Simulation summary

* vacant O site near the interface of the ZrO2/SiO2 stack on the (001) face of Si, 1.7 Å into the amorphous SiO2 from interface 3, the second interface of SiO2 with ZrO2, at a site bonded to 2 Si, Fermi level at the VBM of Si, against O2 molecules: hybrid DFT (HSE06) (remark: one site in one model; includes a wider rearrangement of the stack; not converged with the cell's size; not checked against measurements) E^f (q = +2) 5.46 eV
* N substituting for O, with H added, near the a-SiO2/a-InGaZnO4 interface, a-InGaZnO4 side of interface 1, d = 6.5 Å: DFT (r2SCAN) (remark: one site in one model; one charge is only metastable; the glass itself may hold the carrier; the passivant doesn't stay bonded at the defect; includes a wider rearrangement of the stack; an unsure charge correction; the same calculation in HSE06 missed its lab check) +5/+4 CTL referenced to the VBM of amorphous InGaZnO4 2.42 eV
* gaseous PhPO3H2, name: phenylphosphonic acid: CCSD(T)//ωB97X-D3(BJ) (remark: not checked against measurements; the ion is at best metastable) EA_ad -0.09 eV, VDE (anion) 0.27 eV
* HfO2(-111) (monoclinic, hydroxylated, 2.3 terminal OH nm⁻² + 2.3 bridging OH nm⁻²), surface Hf atom (bonded to 6 O, and to N of the adsorbate; 1.8 Å below the adsorbate-free surface's top heavy atom; one of 2 alike) beside the adsorbed product of the step O-H* + Sb(NMe2)3 → O-Sb(NMe2)2* + HNMe2, surface concentration Γ = 0.76 nm⁻²: r2SCAN+rVV10 (remark: the product may have lower forms) Hf-O bond length (min) 2.07 Å, d_max(Hf–O) 2.27 Å, r(Hf_surf–N_ads) 2.44 Å
* Al2O3/Si(001) interface, O atom (bonded to 3 Al at 1.79 to 1.85 Å; 2.3 Å from the defect's centre; 2.7 Å into the amorphous Al2O3 from the interface) at an O vacancy (charge +2; 2.8 Å into the amorphous Al2O3 from the interface) in a stack: r2SCAN ΔSCF on HSE06 geometries (remark: atoms' shifts narrowly missed their lab check; one small model of the interface; includes a wider rearrangement of the stack) ΔE_B(O 1s) referenced to the average line position inside the a-Al2O3 layer without the defect 1.26 eV
* NTa2 (P-31m, #162), bromine trapped by the tantalum vacancy, Br with 7 Ta and 4 N neighbors: PBEsol on rescaled r2SCAN geometries (remark: not checked against measurements; the lowest interstitial has a host atom off its site, which may take a high barrier to reach; in the undisturbed crystal it would dissolve less, bind to vacancies more strongly and perhaps move faster; the small cell strains the interstitial, raising its energy) ZPE-uncorrected E_bind(Br_i–vacancy) with attraction taken as positive 5.92 eV, trapping energy of interstitial bromine at the vacancy (positive if trapping is favourable, including r2SCAN zero-point energy) 5.93 eV
* Ti_Si substitutional defect at the Σ9 (221)/[1-10] symmetric tilt GB in fluorite CoSi2, solute coverage 0.79 atoms/nm²: DFT (r2SCAN) shortest Ti-Si contact 2.47 Å, shortest Ti-Co contact 2.61 Å, Bader partial charge on the Ti solute 1.34 e, change in grain boundary normal expansion with respect to the clean boundary -0.04 Å
* amorphous InZnO_x (In/Zn = 1/1), Zn atom (bonded to 3 O at 1.87 to 1.93 Å), defect-free quenched configuration #5: DFT (r2SCAN) (remark: such values missed their lab check; a learned potential made the glass) ⁶⁷Zn quadrupole coupling constant (C_Q) 51.3 MHz, quadrupolar asymmetry 0.23